DFT results

formula, space group, case, functional, remark, result
C2 N1 Zr6, "P42/mnm, No. 136", "(101) facet, t_film = 9.5 Å", r2SCAN, -, density of states within about 0.2 eV of the Fermi level 0.678 states/eV per atom
B1 SrO, -, "W_Sr, 1 out of 16", SOGGA11, -, substitution energy 6.55 eV
Ni9 Y1 Zr2, "P4/mmm, No. 123", -, HLE17, doubtful, density of states within about 0.4 eV of the Fermi level 0.151 states/eV per atom
Mo2 S2 Se1 Te1, "C2/m, No. 12", "isolated sheet, 1L", r2SCAN+D3(BJ), doubtful, electron affinity 3.69 eV